Simulation summary

Task: estimate the DFT-PBEsol result for Ru2NbZr (Fm-3m, no. 225).
Answer: volume 16.1 Å³ per atom

Q: What does LDA (VWN) give for ordered Zr2Ge0.5Si0.5 (I422, no. 97) (ε_biax = -3% in the (100) plane)?
A: The calculated band gap is 0.00 eV.

Q: What does DFT-r2SCAN give for MgCd2HgTe4 (P-42m) (at 2 GPa)?
A: The lowest optical phonon at the zone centre (negative if imaginary) is 18.19 cm⁻¹.

Q: What does DFT-HSE06 give for PdNi2S4 (Cmmm, no. 65)?
A: The lowest optical phonon at the zone centre (negative if imaginary) is -240.6 cm⁻¹.

Q: What does MACE-MPA-0 (machine-learned potential) give for AlZr2Si2 (Immm, no. 71)?
A: The bulk modulus is 135 GPa.

Task: estimate the PBEsol+SOC result for Ni2Y3O6 (I4/mmm, no. 139).
Answer: density of states within about 0.4 eV of the Fermi level 0.319 states/eV per atom

Task: estimate the DFT-r2SCAN result for ZrCrGe (I4/mmm) (remark: doubtful: the cells may be in different spin or electronic states, so their differences needn't come from the stated change).
Answer: volume 16.3 Å³ per atom

Task: estimate the DFT-r2SCAN result for FrCsAgGaF6 (F-43m).
Answer: static permittivity 7.9

Q: What does SCAN give for Mg2Sr2SiGe (P4mm, no. 99) (-1.5% [110] uniaxial strain)?
A: The calculated band gap is 0.00 eV.

Q: What does PBEsol+SOC give for FeBi3O (Pm-3m, no. 221) (remark: not the ground state)?
A: The density of states within about 0.2 eV of the Fermi level is 1.437 states/eV per atom, the largest spin moment on one atom is 3.085 μB and the largest orbital moment on one atom, in size is 0.247 μB.

Task: estimate the DFT-PBEsol result for Ga2In (I4/mmm, no. 139) (with the lattice vectors of InSn2) (remark: doubtful: it relaxed to a cell whose proportions differ from the given one's by over 8%).
Answer: calculated band gap 0.00 eV

Q: What does DFT-r2SCAN give for Zr2CaSrO6 (Pmc21, no. 26)?
A: The volume is 13.4 Å³ per atom.

Q: What does WC give for zinc aluminate spinel (Fd-3m, no. 227) (-1.5% [110] uniaxial strain)?
A: The calculated smallest direct gap is 4.034 eV.

Q: What does DFT-r2SCAN give for AlB3SbAs3 (Cm)?
A: The volume is 17.2 Å³ per atom.

Task: estimate the rVV10 result for SnSiTe3 (P-31m, no. 162).
Answer: volume 32.5 Å³ per atom

Task: estimate the DFT-PBEsol result for BaAs3 (C2/m, no. 12) (ε_biax = +0.8% in the (001) plane).
Answer: density of states within about 0.2 eV of the Fermi level 0.113 states/eV per atom, energy relative to the unstrained cell 0.740 meV/atom and mean in-plane stress, positive in tension 0.577 GPa